Simulation summary

| Formula | Symmetry | Functional | Result |
|---|---|---|---|
| KZr<sub>2</sub>P<sub>3</sub>O<sub>12</sub> | R-3c | r²SCAN | EFG tensor eigenvalue V<sub>zz</sub> for K -2.83 ×10²¹ V/m²; asymmetry parameter of the electric field gradient at K 0.00; size of the K NMR quadrupolar coupling C<sub>Q</sub> 4.12 MHz; highest-frequency K NQR line 2.06 MHz; EFG tensor eigenvalue V<sub>zz</sub> for Zr -1.82 ×10²¹ V/m²; asymmetry parameter of the electric field gradient at Zr 0.00 |
| ordered Mg<sub>0.5</sub>Zn<sub>0.5</sub>Ga | Cmcm | r²SCAN | Zn 3d partial density of states at the Fermi level per eV per Zn atom 0.012; Ga 4s partial density of states at the Fermi level per eV per Ga atom 0.092; Ga 4p partial density of states at the Fermi level per eV per Ga atom 0.30 |